[r2SCAN] Ni₅Pt₂ [C2/m, monoclinic]: average volume per atom = 12.1 Å3/atom
[r2SCAN] YbNiGa₂ [Cmcm, orthorhombic]: average atomic basin volume of ytterbium from Bader analysis = 16.1 Å3, average atomic basin volume of nickel from Bader analysis = 15.8 Å3, average atomic basin volume of gallium from Bader analysis = 18.4 Å3
[r2SCAN+rVV10] InV₄Te₈ [F4̄3m, cubic]: g(EF) = 0.067 per eV per atom
[r2SCAN+rVV10] BiScSe₃ [R3m, rhombohedral]: effective mass of holes in the a–b plane = 0.97 mₑ, c-axis hole effective mass = 0.37 mₑ